DFT results

According to PBEsol ΔSCF on r²SCAN+rVV10 geometries, a surface Co atom (bonded to 9 Co, and to Ge of the adsorbate; level with the adsorbate-free surface's top heavy atom) beside the adsorbed product of the step GeH4 → GeH3* + H* on bare (0001)-oriented cobalt surface (coverage 1.19 × 10¹⁴ cm⁻²) (remark: its lab check passed, but had no case like this; the product may have lower forms; about the mean of a spin-split line) has a core-level Co 2p3/2 binding-energy shift (relative to the substrate's own line) of -0.17 eV.

At the HSE06 ΔSCF on r²SCAN+rVV10 geometries level, a Co atom (bonded to 7 C, and to Si of the surface) of intact adsorbed CoCp(CO)2 on bare β-Si3N4(0001) (coverage 0.67 per nm²) (remark: not checked against measurements; the surface is metastable, as it has a lower form; less sure for a transition metal in a compound) shows a core-level Co 2p3/2 binding-energy shift (relative to Co bonded to 7 C in gaseous CoCp(CO)2) of -0.30 eV.

According to PBEsol ΔSCF on r²SCAN+rVV10 geometries, a surface Co atom (bonded to 7 Si, and to Nb of the adsorbate; 0.6 Å below the adsorbate-free surface's top heavy atom; one of 3 alike) beside reacted NbCl5 (split into Cl3Nb (on Co and Si) and 2 × Cl (on Si)) on pristine CoSi2(111) terminated by a complete Si–Co–Si triple layer (coverage 0.91 × 10¹⁴ cm⁻²) (remark: its lab check passed, but had no case like this; other products may be lower) has a core-level Co 2p3/2 binding-energy shift (relative to the substrate's own line) of -0.15 eV.